Computed values

Task: estimate the LDA result for Ba2Sb [Fm-3m].
Answer: density of states within about 0.2 eV of the Fermi energy 1.373 states/eV per atom, average electron speed at the Fermi level 3.322 10⁵ m/s, Drude ħω_p (rms average over x, y and z) 3.302 eV and orientation-averaged ρλ product 18.50 10⁻¹⁶ Ω m²

Q: What does r²SCAN+D3(BJ) give for 3R-GaSe ([11-20]–[1-100] shear strain: +3%)?
A: The energy difference ΔE with respect to the unstrained lattice is 2.682 meV atom⁻¹ and the τ_shear is 1.167 GPa.